At the Boltzmann equation in the hybrid HSE06 level, Mn$_{5}$O$_{8}$ (space group C2/m) (temperature: 780) (remark: without scattering by spins) shows a direction-averaged lattice thermal conductivity κ$_{lat}$ at 780 K from the HSE06 phonon BTE of 5.02 W m⁻¹ K⁻¹, a phonon thermal conductivity κ$_{ph}$ in the direction where it is lowest, from the Boltzmann equation with HSE06 at 780 K of 3.46 W m⁻¹ K⁻¹ and a κ$_{L}$ anisotropy (max/min) at 780 K from the HSE06 phonon BTE of 1.72.